DFT results

A (100)-oriented surface of Cd1 S1 Se4 Zn4 (I-4m2) (4.0-Å-thick slab) was studied in HSE12, where its theoretical Eg equals 3.4 eV.
Within PBEsol, the (001) surface of SrZn (Pnma) (9.3 Å film) is found to have a theoretical Eg of 0.0 eV.